| compound | space group | method | result |
|---|---|---|---|
| AgHg(CO3)F | P-6 | DFT (r2SCAN) | theoretical direct gap E_g^dir 1.88 eV |
| Na2ThSb2 | No. 164 | r2SCAN+rVV10 | density 5.53 g cm⁻³; energy of cohesion 3.65 eV per atom |
| KBr3 | No. 166 | hybrid DFT (HSE06) | theoretical bandgap energy 2.94 eV |
| Li3LuF6 | No. 12 | hybrid DFT (HSE06) | theoretical bandgap energy 9.62 eV |